Computed values

Task: estimate the PBEsol on HSE06 geometries result for a complex of substitutional Zr on the Ga site and an O self-interstitial (Zr_Ga–Oᵢ) in monoclinic gallium oxide (charge 0, spin 1/2, on the Ga site with 6 O at a mean 2.00 Å, about C1 symmetry, nucleus: Ga with 6 O at 1.86 to 2.18 Å, 3.35 Å from the atom with the most spin) (remark: this charge is never the stable one; the isotropic part lacks core polarization).
Answer: isotropic ⁶⁹Ga hyperfine coupling a -28.9 MHz and axial ⁶⁹Ga hyperfine coupling b (A∥ = a + 2b) 1.09 MHz